First-principles data

Formula, Case, Theory, Remark, Result
amorphous Ga-Zn-O with Ga:Zn = 1:2, "O atom (neighbours Ga at 1.86 Å (which has 4 O), Zn at 1.99 Å (3 O), Zn at 2.00 Å (4 O), Zn at 2.03 Å (3 O); 2.91 Å from the defect) at an O vacancy (charge +1; the missing O was bonded to 4 Zn; nearest metals Zn at 1.8 Å, Zn at 2.2 Å, Zn at 2.2 Å, Zn at 2.5 Å and Zn at 3.3 Å)", LAK on r2SCAN geometries, not checked against measurements; a learned potential made the glass; it may ionize in a larger cell; this form is never the stable one in HSE06, isotropic ¹⁷O hyperfine coupling -134 MHz; principal ¹⁷O hyperfine value (smallest in size) -127 MHz; principal ¹⁷O hyperfine value (middle in size) -127 MHz; principal ¹⁷O hyperfine value (largest in size) -148 MHz
gas-phase reaction TaHCl4 → TaCl4 + H, -, PBE0-D3(BJ), -, Ta-H distance to the leaving ligand in the reactant 1.722 Å; total Wiberg-Mayer bond order to the leaving ligand 0.84; relaxed force constant of the bond that breaks 228 N/m; Bader charge on the leaving ligand in the reactant -0.34 e; electronic dissociation energy to unrelaxed fragments 286 kJ/mol